DFT results

1. one extra H2O molecule (intact or dissociated into two OH groups) in low-density a-InGaZnO4 (5.24 g/cm³), at a site beside a void where it rests at charge 0 as two hydroxyls, with O bonded to In at 2.06 Å, In at 2.09 Å, and O bonded to Zn at 2.02 Å, In at 2.33 Å, In at 2.38 Å, Fermi level at the conduction band minimum, against water vapour: HSE06 (relaxed in HSE06) (remark: a learned potential made the glass; not checked against measurements, and a related check on crystals missed; without dispersion; one site in one model) energy required to form the defect in charge state 0 -0.67 eV
2. CH2CHCHCH2(ads) → CH2CHCHCH(ads) + H(ads) on the Ru(10-11) surface: optB88-vdW//rev-vdW-DF2 (remark: the same calculation in rev-vdW-DF2 missed its lab check) activation barrier relative to the adsorbed reactant 0.35 eV, saddle-point energy with respect to the gaseous reactant -2.17 eV
3. AlMe2Cl adsorbed on Ir(111), with a quarter layer of O in fcc hollows (2×2), coverage 0.98 per nm², intact: r2SCAN+rVV10 (remark: not checked against measurements; counts from the monomer, though the vapour can be largely dimers; at best metastable, as a reacted form is lower in r2SCAN+rVV10) E_ads (negative for stable adsorption) -2.19 eV
4. 2H-MoS2 [P63/mmc], Sn on Mo's site: DD-RSH-CAM shortest Sn–S separation, defect charge 0 2.52 Å, tin displacement from the lattice site in the 0 charge state 0.04 Å, shortest Sn–S separation, defect charge -1 2.49 Å, tin displacement from the lattice site in the -1 charge state 0.06 Å, shortest Sn–S separation, defect charge -2 2.49 Å, tin displacement from the lattice site in the -2 charge state 0.03 Å
5. gas-phase reaction Ru(tmm)(CO)2 + Si(OOH)(OSiH3)3 → RuH(OOSi(OSiH3)3)(tmm)(CO)2, second reactant: a molecular model of a hydroperoxide; surface modeled: silica; tmm: trimethylenemethane: ωB97X-D3(BJ) singlet TS entropy relative to isolated reactants (T = 298 K, p = 1 bar) -207.6 J/(mol K), ZPVE term in the enthalpy barrier for the singlet channel with respect to infinitely separated reactants -9.3 kJ mol⁻¹
6. PtIn [C2/m], r2SCAN structure, axes b < c < a: r2SCAN with spin–orbit coupling + Boltzmann transport with a constant mean free path (remark: the same calculation in r2SCAN missed its lab check; so anisotropic that a polycrystal's value can lie far from the mean) low-field ordinary Hall constant at 295 K, averaged over field directions (positive if hole-like) 0.258 ×10⁻¹⁰ m³/C
7. Ag interstitial in a-Cu50Zr50, initial guess: largest voids, structure relaxed, mean across sites: RPBE on r2SCAN geometries (remark: not checked against measurements; a learned potential made the glass; other atoms move most in some hops) E_sol(TS) of the lowest-barrier hop, ref. bulk Ag 1.41 eV
8. baddeleyite (ZrO2), point defect Rh_Zr, spin-polarized, total moment 1 μB at charge state -4 and 0 μB at charge state -5, not the lowest-energy structure but a metastable one at charge state -5: DD-r2SCAN (remark: one charge is never the lowest (negative U); it has rearranged away from the named sites; a lower electronic state was found; such values missed their lab check) ΔE_rel at q = -4, initial geometry q = -5 1.43 eV, ΔE_rel at q = -5, initial geometry q = -4 1.80 eV
9. the reaction SiHBr3* → SiHBr2* + Br* on Si-terminated tetragonal MoSi2(112): rev-vdW-DF2 Si–Br distance in the transition state, breaking bond 2.38 Å, TS imaginary mode frequency with a frozen slab (absolute value) 114 cm⁻¹, q_ads(TS), net Bader charge -0.23 e, ZPE difference between transition state and initial state -0.06 eV
10. decomposition of SiBr3CH3* into SiBr3* + CH3* on the Si-terminated (021) facet of TiSi2 in the C49 structure (cell axes a < c < b): harmonic transition-state theory on RPBE//rev-vdW-DF2 (remark: the reactant is unbound in this method, so this means little) log10 kf(200 °C) in s⁻¹ -5.7, log10 kf(300 °C) in s⁻¹ -2.3, log10 kf(400 °C) in s⁻¹ 0.0
11. polar o-Hf0.5Zr0.5O2 with 12.5% of the cations replaced by Y and 3.12% of the O sites left vacant as compensation, film orientation (111), biaxial strain 0%, alloy model: one Hf14Zr14Y4O62 SQS, domain state: single, tensor axes: 1 = long axis, 3 = P direction from the fluorite reference: DFT (r2SCAN) (remark: not checked against measurements) d33,f (clamped film, out-of-plane) -0.19 pm/V
12. 6-atom molybdenum cluster adsorbed on the α-cristobalite SiO2(101) surface bearing 2.4 trimethylsiloxy and 2.4 OH groups per nm², lowest total energy among the structures sampled, no cluster-surface reaction: DFT (PBEsol) (remark: the same calculation in r2SCAN+rVV10 missed its lab check; may include a change of the surface itself; an atom lies within the surface; rests on an intact structure that is metastable against reacting with the surface) per-atom energy with the bulk metal as zero 2.98 eV, average energy per atom needed to remove all atoms of the cluster from the surface to vacuum as free atoms 4.14 eV, dissociation energy into adsorbed 4-atom and 2-atom clusters 5.39 eV, dissociation energy into adsorbed 3-atom and 3-atom clusters 7.34 eV
13. orthorhombic IrSi [Pnma], Ir–vacancy pair on the Si sublattice: DFT (r2SCAN) (remark: this method missed its lab check on diffusion in compounds; the perfect crystal would probably distort at 0 K; the crystal distorts easily, so it may depend on the cell) b-axis migration barrier 0.77 eV
14. monoclinic ZrO2, space group P21/c, doped with strontium (6.25% of cation sites) and containing 3.12% compensating oxygen vacancies, zero external stress, random alloy modelled by one Zr30Sr2O62 SQS: r2SCAN+rVV10 (remark: not checked against measurements) calculated Eg (counting any defect levels) 3.79 eV
15. tetragonal Pt2YSi2 [P4/nmm], DFT-r2SCAN optimised crystal structure: LAK + Boltzmann transport with a constant mean free path (remark: the same calculation in r2SCAN missed its lab check) apparent carrier concentration from the magnitude of the mean Hall coefficient at 295 K 6.19 ×10²² cm⁻³, Hall mobility per nanometre of carrier mean free path (T = 295 K) 0.828 cm²/Vs
16. N dangling bond (backed by two Si) with added H near the interface of nitrided SiO2 on Si(110), 0.2 Å from interface 2 on the Si side: hybrid DFT (HSE06) (remark: one site in one model) total spin magnetic moment (q = 0) 0.00 Bohr magnetons